According to HSE06 on r2SCAN+rVV10 geometries, a bilayer of MoSiGeN4 (N-Si-N-Mo-N-Ge-N from the bottom) in AbBcBbA CaAbAaC stacking (stacking listed bottom to top, anions in uppercase) (remark: not checked against measurements) has a VBM at Γ relative to the vacuum level above of -6.180 eV, a share of the VBM partial charge density in layer 1 from the bottom of 1 %, a share of the VBM partial charge density in layer 2 from the bottom of 99 %, an E_CBM(K) − E_vac (top side) of -4.970 eV, a projected weight of the lowest-energy conduction band state on layer 1 from the bottom of 100 % and a projected weight of the lowest-energy conduction band state on layer 2 from the bottom of 0.00 %.
According to DFT-HSE06, H interstitial near the amorphous Y2O3/amorphous SiO2 interface (5.6 Å into amorphous Y2O3 from interface 2, bonded to 1 O + 1 Y at charge +1 and to 4 Y at charge -2) (remark: one site in one model; its depth differs with its charge) has a net magnetic moment (spin only) in charge state -1 of 0.00 Bohr magnetons, a shortest bond length of the H atom, to Y, charge state -1 of 2.243 Å and an IAO partial charge on H (charge state -1) of -0.34 e.
At the rev-vdW-DF2 level, the band of the symmetric Hf-Cl stretch of Cl bonded to Hf (one mode per cell) at the reacting site after the step O-H* + HfCl4 → O-HfCl3* + HCl on α-quartz SiO2(0001) with 9.7 geminal silanols per nm² (1.4 nm² cell) (remark: the product may have lower forms) shows a d_avg of the bonds involved in the stretching mode of 2.364 Å.
At the DFT-r2SCAN level, an O vacancy near the interface of HfO2/SiO2 on Si(001) (model 2) (2.6 Å from the upper (001) face of Si, interface 1, into amorphous SiO2) (remark: one site in one model; one charge is only metastable; the same calculation in HSE06 missed its lab check) shows an energy of the +2/+1 charge transition level above the valence-band maximum of silicon of -0.91 eV, an energy of the +2/0 charge transition level above the valence-band maximum of silicon of -1.20 eV and an energy of the +1/0 charge transition level above the valence-band maximum of silicon of -1.49 eV.
At the DFT-r2SCAN level, W on Al's site in AuAl2 (Fm-3m) (rich limits set by the pure elements or spontaneous vacancies, ignoring other compounds) (remark: not checked against measurements) shows a dissolution energy of W from bulk W (Au-rich) of 2.58 eV and a dissolution energy of W from bulk W (Al-rich) of 3.30 eV.
At the HSE06 ΔSCF on r2SCAN geometries level, the lanthanum–scandium complex (LaZr–ScHf) in hafnium zirconate (HfZrO4) (Pc) (polar orthorhombic phase, Hf and Zr in alternate (001) planes, charge 0, atom: O with 1 O at 1.49 Å, 1 Sc at 2.14 Å, 1 Zr at 2.15 Å and 1 La at 2.55 Å, 2.1 Å from the defect) (remark: such values missed their lab check) shows an O 1s XPS chemical shift vs. the equivalent site in the defect-free crystal of 3.23 eV and an O 1s XPS chemical shift vs. the mean of all oxygen sites in the defect-free crystal of 3.00 eV.
According to r2SCAN on HSE06 geometries, the sulfur–vacancy complex (SC–VSi) in 4H-carborundum (P6_3mc) (4H polytype, charge 0, spin 1, on the hexagonal site of C and the hexagonal site of Si, about Cs symmetry, nucleus: Si with 4 C at 1.83 to 1.91 Å, 1.83 Å from the atom with the most spin, mean of 2 alike, the lower in isotropic coupling's size of 2 such) (remark: the isotropic part lacks core polarization) has a Si-29 contact hyperfine constant of 11.8 MHz and an anisotropic ²⁹Si hyperfine constant b (A∥ = a + 2b) of -0.41 MHz.
According to HISS, an O vacancy near the interface of SiO2 on Si(001) (model 3) (5.7 Å into the amorphous SiO2 from interface 1, total charge 0, reaction: Si-Si + NH3 → Si-NH2 + H-Si) (remark: one path at one site in one model; an end point may not be fully relaxed; may include a change elsewhere in the stack; not checked against measurements) has an Ea (forward) of 0.80 eV, a back-reaction barrier, Eb,rev of 2.44 eV and an energy of reaction (final minus initial state) of -1.64 eV.
According to DFT-r2SCAN, H interstitial at the Ga-core Lomer dislocation in gallium monoarsenide (GaAs) (F-43m) (Burgers vector 1/2⟨110⟩, line along ⟨110⟩, glide plane (001), core structure: 5/7 ring, one defect per 16.0 Å of line) (remark: the crystal between the cell's cores is strongly sheared) has a distance between H and its closest neighboring atom at the core, charge +1 of 1.70 Å, a Loewdin partial charge of the hydrogen atom at the dislocation core, for overall defect charge +1 of -0.09 e, a distance of the lowest-energy site from the dislocation core centre, charge state +1 of 1.1 Å and an excess Voronoi volume of its most stable site in the clean dislocation core, for charge state +1 of -0.5 %.
At the binary-encounter-Bethe (BEB) theory on G0W0 levels//ωB97X-D3(BJ) level, gaseous SMe (name: methanethiyl radical) (remark: not checked against measurements) shows an electron-impact total ionization cross section (TICS) at 70 eV of 7.12 Å², an electron-impact total ionization cross section (TICS) at 100 eV of 6.72 Å², an electron-impact total ionization cross section (TICS) at 200 eV of 5.10 Å², an electron-impact total ionization cross section (TICS) at 500 eV of 2.88 Å² and an electron-impact total ionization cross section (TICS) at 1000 eV of 1.72 Å².
According to PBEsol ΔSCF on r2SCAN geometries, a tellurium divacancy (VTe–VTe) in cadmium(II) telluride (CdTe) (charge 0, atom: Te with 4 Cd at 2.81 to 2.99 Å, 4.5 Å from the defect) (remark: such values missed their lab check, which had only other elements) has a binding-energy shift of the Te 3d photoemission peak from its position in the defect-free material of -0.19 eV.
According to r2SCAN+rVV10 on rev-vdW-DF2 geometries, an ordered monolayer of the alcohol C18H38O (R-OH → RO* + ½ H2, R = octadecyl) on bare Co(0001) (5.44 molecules per nm², 2 per cell) (remark: this kind of calculation missed its lab check; such changes were mostly too negative) has a coating-induced work function change of -2.13 eV.
At the r2SCAN + harmonic transition-state theory level, fluorine diffusing interstitially in palladium (Pd) (Fm-3m) (P_HF = P_H2 = 1 bar, hypothetical dilute solution with compound formation suppressed) (remark: not checked against measurements; run without spin, though r2SCAN would give the crystal moments) shows a log₁₀ of the permeability Φ (atoms m⁻¹ s⁻¹) at 100 °C of -35.2, a log₁₀ of the permeability Φ (atoms m⁻¹ s⁻¹) at 400 °C of -11.3 and a log₁₀ of the permeability Φ (atoms m⁻¹ s⁻¹) at 800 °C of -0.1.
According to DFT-HSE06, O vacancy with added S near the amorphous ZrO2/amorphous Al2O3 interface (distance from interface 1 into the amorphous Al2O3: 0.1 Å) (remark: one site in one model; a metastable level; the defect moves or rebonds away from this site; includes a wider rearrangement of the stack; an unsure charge correction; this method missed its lab check) has an Et − Ev (+5/+4), a-ZrO2 of 1.31 eV.
According to rev-vdW-DF2, Ru(Me-amd)2(CO)2 adsorbed on Ru(0001) precovered with 15.7 Zn per nm² (1.59 nm² cell, Me-amd: N,N'-dimethylacetamidinate) (remark: this method missed its lab check on clean surfaces; the clean surface was searched harder than the layer; it binds differently on the clean surface) has a change in adsorption energy relative to the clean surface (positive = weaker binding) of 4.13 eV.
According to ωB97M-V/SMD//B3LYP-D4, OH⁻-mediated Mo–O bond scission in the MoO3 model cluster MoO2(OH)-OMoO2OH in water (1 M etchant, +4 explicit H2O, hydrolytic cleavage) (remark: this method missed its lab check; the metal has fewer neighbors than in many solids, so may react far more easily than its film; the metal may hold too few waters; ωB97M-V's barriers on metals are below measured ones; forms with a further bridge, which can be much lower, were left out) has a largest free energy barrier at 25 °C measured from the reactants or any preceding minimum of 38.1 kJ mol⁻¹ and a per-bond log10 TST rate (rate in s⁻¹) for 1 M etchant at T = 25 °C of 6.1.
According to LC-ωPBE-D3(BJ)/SMD//B3LYP-D4, the aqueous oxidation of the Si-Si bond of SiH(OSiH3)2-SiH3 (a cluster model of silicon's native oxide) by peracetic acid with HF (3 additional explicit water molecules, 1 M preassociated etchant, stepwise oxidation) (remark: this method missed its lab check) has a ΔG(separated reactants → reactant complex) at 25 °C of 28.7 kJ mol⁻¹, a Gibbs free energy of the first transition state (Si-O bond formation and 3 H transfers) relative to the separated reactants at 25 °C of 69.7 kJ mol⁻¹, a Gibbs free energy of the intermediate (adduct) relative to the separated reactants at 25 °C of 64.7 kJ mol⁻¹, a second transition-state free energy at 25 °C for silicon–oxygen bond formation with hydrogen transfer and cleavage of the Si–Si and O–O bonds, referenced to infinitely separated reactants of 109.9 kJ mol⁻¹ and a G_rel of the product complex (25 °C, reference: infinitely separated reactants) of -526.5 kJ mol⁻¹.
According to harmonic transition-state theory on rev-vdW-DF2, the reaction MoF6* + SiCl3* → MoF5* + SiCl3F* on Mo/Si-terminated tetragonal MoSi2(110) (remark: this method missed its lab check on barriers; DFT didn't follow the whole path) has a log10 of the forward rate coefficient in s⁻¹ per surface site at 200 °C, for unit coverages of the reactants of 6.4, a log10 of the forward rate coefficient in s⁻¹ per surface site at 300 °C, for unit coverages of the reactants of 7.5, a log10 of the forward rate coefficient in s⁻¹ per surface site at 400 °C, for unit coverages of the reactants of 8.3 and a log10 of the reverse reaction rate per site in s⁻¹ at unit coverages and 300 °C of -10.4.
According to r2SCAN molecular dynamics, one impact of a neutral 50 eV Ar atom on Cl-terminated Si(100)-(2×1) (one Cl per dimer atom) (incident at 30° from the normal, on a line that passes 1.19 Å from Cl 1.9 Å above the top and 1.03 Å from Si 1.2 Å below the top, slab at 0 K) (remark: one trajectory, not a mean) has a final kinetic energy of the remaining atoms after 502 fs of 12.80 eV, a ΔE_pot(t_end = 502 fs) of 18.53 eV and an energy extracted by the damping forces emulating the rest of the solid over the whole 502 fs run of 16.40 eV.
According to DFT-HSE06, a substitutional silver atom (AgC) in diamond (carbon) (charge 0, spin 3/2, about Td symmetry, nucleus: C with 4 C at 1.52 to 1.55 Å, 3.93 Å from the atom with the most spin, mean of 12 alike) has a smallest-magnitude principal component of the carbon-13 HFC tensor of 10.1 MHz, an intermediate-magnitude principal value of the ¹³C hyperfine tensor of 10.1 MHz, a principal ¹³C hyperfine coupling constant of largest magnitude of 14.5 MHz and a core-polarization contribution to the ¹³C isotropic hyperfine coupling constant of -1.22 MHz.
At the r2SCAN-D4//ωB97X-D3(BJ) level, gaseous WF5(NiPr2) (name: (diisopropylamido)pentafluorotungsten) (remark: not checked against measurements) shows a vertical ionisation energy (VIE) of 9.38 eV, a vertical electron affinity EA_v of 1.77 eV, an EA (adiabatic) of 2.21 eV and a vertical detachment energy (VDE) of the anion of 2.54 eV.
At the LDA on r2SCAN+rVV10 geometries level, magnesium substituting for gallium at the 180-degree domain wall on (11-20) in wurtzite GaN ((11-20) armchair IDB, defect in the -1 charge state, 114 Å² of wall per defect, wall constrained to stay flat while moving) (remark: not checked against measurements) shows a pristine-wall migration barrier for the same area of wall of 2.277 eV.
According to r2SCAN+rVV10, the reaction Zr(NMe2)4 → Zr(NMe2)3* + NMe2* (dissociative adsorption) on bare ZrO2(-111) (monoclinic) (periodic cell with a 1.33 nm² cross section) (remark: other bonds change too; the saddle covers only a later part of the step; charges from the smooth valence density) has a transition-state Bader charge of the reacting oxygen atom of -1.35 e and a transition-state Bader charge of the reacting nitrogen atom of -1.26 e.
According to PBEsol on r2SCAN geometries, vacancy-mediated iridium diffusion in ScAl (Pm-3m) (replacing scandium, with a scandium-site vacancy as its partner) (remark: not checked against measurements; a lower resting form in this method isn't counted; activation energies built on it missed their lab check) has a migration barrier in all three dimensions of 1.33 eV and a highest saddle-point energy for solute jumps, relative to the most stable solute–vacancy pair of 1.33 eV.
According to PBEsol on HSE06 geometries, a nickel substitutional on lanthanum (NiLa) in A-type lanthanum sesquioxide (charge -2, spin 1/2, about C1 symmetry, nucleus: Ni with 3 O at 1.94 to 2.10 Å and 2 La at 3.00 to 3.02 Å, part of the defect and with the most spin) (remark: transition-metal guests' couplings missed their lab check; the orbital term is left out, and may be large) has a b(⁶¹Ni) (A∥ = a_iso + 2b) of 69.5 MHz.
At the r2SCAN on r2SCAN+rVV10 geometries level, the 4-cation-layer unsupported (101) slab of anatase TiO2 (space group I41/amd) (1 × (one O → 2 Cl) per face, 2×1 cell, 39 Å²) (remark: not checked against measurements) shows a γ_surf (mean of both faces, relative to the crystal and free HCl and H2O at 0 K) of 0.3 J m⁻², a reaction energy relative to the bare film per O replaced by 2 Cl, consuming HCl and releasing H2O (negative if favorable) of -0.839 eV and a magnitude of the vacuum-level step across the film of 0.00 eV.
According to LAK ΔSCF on r2SCAN geometries, an O atom (of a hydroxyl; neighbours In at 2.19 Å (which has 6 O), In at 2.23 Å (5 O), In at 2.23 Å (5 O); H at 0.986 Å; 0.99 Å from the defect) at interstitial H (charge +1; as a hydroxyl; nearest metals Zn at 2.3 Å, In at 2.6 Å, In at 2.7 Å, In at 2.7 Å and In at 2.8 Å) in amorphous indium zinc oxide with an atomic In:Zn ratio of 2:1 (remark: a learned potential made the glass; the structure isn't a minimum in HSE06; without the cell's charged background, about 0.2 eV higher per unit of positive charge) has a core-electron binding energy shift ΔCEBE of O 1s from the O mean in the defect-free film of 1.56 eV.
At the DFT-r2SCAN level, CuBe (Pm-3m) (sheared along [-1-11] on (112), cell otherwise free to relax) shows a relative change in shear-plane spacing at 17.5% shear strain of 4.5 % and a relative change in shear-plane spacing at 21% shear strain of 5.3 %.
According to r2SCAN+rVV10//rev-vdW-DF2, Al(N(CH3)2)(acac) adsorbed on Al-terminated Ni2Al3(10-11) (acac: acetylacetonate) (remark: the same calculation in rev-vdW-DF2 missed its lab check) has a formation energy w.r.t. Al(s) + CH4(g) + H2O(g) + NH3(g) + H2(g) of 3.24 eV.
At the CCSD(T)//ωB97X-D3(BJ) level, the gas-phase protolysis Hf(OH)Cl3 + H2O → Hf(OH)2Cl2 + HCl (remark: the same calculation in ωB97M-V missed its lab check on transition metals' reaction enthalpies) shows a molar reaction enthalpy ΔrH at T = 298 K of 18.3 kJ mol⁻¹.
According to ωB97M-V//r2SCAN+rVV10, the etch step *Hf + *OH + HF(g) + NH3(g) → *Hf-F + H2O(g) + NH3(g) (HF turning OH into H2O, with NH3 as the proton's relay) on hydroxylated m-HfO2(001) (7.6 bridging OH nm⁻²) (lateral cell area of 1.06 nm²) (remark: not checked against measurements; the product is barely a minimum) has an energy of the adsorbed products relative to the separated reactants, before desorption of -1.48 eV.
According to r2SCAN+rVV10, the Pt(111)/w-Al0.67Sc0.33N(0001)/Pt(111) capacitor in short circuit (film 8 cation layers thick, zigzag-chain ordering of the rarer cation, fcc Pt coherently strained to the film, abrupt monodomain model, full Hf substitution of the outermost cation plane at the top interface, P pointing toward the bottom interface) (remark: not checked against measurements) has an out-of-plane zero-field polarization of the structure at the film center, relative to the layered hexagonal phase of 101.7 μC cm⁻², a D at the film center of 100.0 μC cm⁻², an out-of-plane strain ε33 at the film's midplane (reference: bulk at the same in-plane lattice) of -0.2 % and a mean bulk cation–anion polar displacement along the out-of-plane direction of 0.50 Å.